formula	system	theory	remark	result
amorphous InGaZnO<sub>4</sub> with a low mass density of 5.53 g cm⁻³	O atom (bonded to 1 In and 2 Ga at 1.86 to 2.13 Å), defect-free, melt-quenched sample 3	HSE06 on r2SCAN geometries	such values missed their lab check; a learned potential made the glass	C_Q (e²qQ/h) of ¹⁷O 6.66 MHz
hydrogen-terminated silicon (110) with one Si-H bond per top-layer atom	etch step (*Si)(*SiH)2SiH + HF(g) + H2O(g) → (*Si)(*SiH)SiHF + *SiH2 + H2O(g) (HF breaking the Si-Si chain bond, with H2O as the proton's relay), cell area 1.25 nm²	r2SCAN+rVV10	its k-points omit Γ, so the gap may be too wide	vacuum-aligned lowest unoccupied level of the product slab, free of gaseous products -3.37 eV
the reaction iPr-amd* → CH3CH(CH2)NC(CH3)NCH(CH3)CH3* + H* on Al-terminated θ-CuAl2(001)	iPr-amd: N,N'-diisopropylacetamidinate	r2SCAN+rVV10//rev-vdW-DF2	the same calculation in rev-vdW-DF2 missed its lab check	transition-state energy relative to the adsorbed reactant 1.40 eV
polar orthorhombic (Pca21) Hf0.5Zr0.5O2 with Y on 6.25% of the cation sites and compensating vacancies on 1.56% of the O sites	(001) film at +1% biaxial strain, one quasi-random Hf15Zr15Y2O63 cell, uniform polarization reversal with oxygen crossing the cation planes, through Pbcm	DFT (PBEsol)	the same calculation in r2SCAN+rVV10 missed its lab check; real films switch at far lower fields	intrinsic coercive field for forward switching, from the steepest slope of the energy path 17.1 MV/cm; E<sub>c</sub> (intrinsic, max. path slope, backward) 16.5 MV/cm